Simulation summary

| Formula | Space group | Theory | Result |
|---|---|---|---|
| monoclinic Bi₃SbTe₆ | Cm, no. 8 | rVV10 | maximum zone-centre phonon frequency ω_max of the modelled cell 144.5 cm⁻¹; ΔE_mix vs. R3m Bi₂Te₃ and R3m Sb₂Te₃ 0.856 meV/atom |
| tetragonal K₄SeTe | P4/mmm, no. 123 | r2SCAN meta-GGA | conduction-band effective mass 0.33 m_0 |